DFT results

| crystal | space group | case | theory | remark | result |
|---|---|---|---|---|---|
| Al6Ga2N4SbAs3 | Cm, No. 8 | - | PET-OMat-S (machine-learned potential) | - | atomic volume 17 Å^3/atom |
| WNb3Se8 | Cm, No. 8 | - | HISS | - | DOS within ~0.4 eV of E_F 0.388 states/eV per atom |
| Ni6MgGe6 | P6/mmm, No. 191 | - | PET-OMat-S (machine-learned potential) | - | E_form -0.3 eV per atom |
| In2NAs | Pmc21 | (110) surface, 10.1 Å film | r2SCAN+SOC | - | electron affinity (EA) 4.5 eV |
| (11-20)-oriented Sn2AuSb surface | R-3m, No. 166 | 8.4-Å-thick slab | HISS | - | DOS within ~0.2 eV of E_F 0.363 states/eV per atom |
| (110)-oriented Cu7Ag2 surface | I4/mmm, No. 139 | 7.7-Å-thick slab | hybrid DFT (HSE06) | - | WF 4.3 eV |
| SrTeO4 | C2/c | - | DFT (LDA) | doubtful: it includes the strain energy of another functional's geometry | E_form -2.1 eV per atom |
| Sc2Cu2Sn | P4/mbm | (100) surface, 3.5 Å film | N12 | - | WF 3.3 eV |
| Ag7Ni | Fmmm, No. 69 | - | DFT-PBEsol | - | DOS within ~0.4 eV of E_F 0.445 states/eV per atom |
| Zn6SSe5 | Pmm2 | neutral O interstitial, 24-atom cell, from the pure elements | SevenNet-0 (machine-learned potential) | - | E_form -0.1 eV |
| ZrLiSe2 | - | (11-20) slab, thickness t ≈ 11 Å | vdW-DF-C09 | - | DOS within ~0.2 eV of E_F 0.332 states/eV per atom |
| HgCd6S5Se2 | R3m, No. 160 | neutral Se monovacancy (next to 1 Cd and 3 Hg), 42-atom supercell | hybrid DFT (HSE06) | - | calculated widest gap in the density of states around E_F 1.537 eV; calculated occupied-unoccupied gap 1.537 eV |
| CoHfSi | Pnma, No. 62 | Nb substitutional on Hf, sublattice concentration 1/8 | hybrid DFT (HSE06) | doubtful: it includes the strain energy of another functional's geometry | substitution energy 0.2 eV |
| (100)-oriented ordered Ga0.8Al0.2P0.2Sb0.8 surface | Imm2, No. 44 | 8.5-Å-thick slab | optPBE-vdW | doubtful: it includes the strain energy of another functional's geometry | E_surf 0.6 J m-2 |
| (101)-oriented AuMoV2 surface | P4/nmm, No. 129 | 9.0-Å-thick slab | HSE03 | - | WF 4.1 eV |
| silica | Cmc2_1, No. 36 | neutral Ar at an interstitial site, 24-atom simulation cell, O-rich chemical potentials | MACE-MPA-0 (machine-learned potential) | - | E_form 0.6 eV |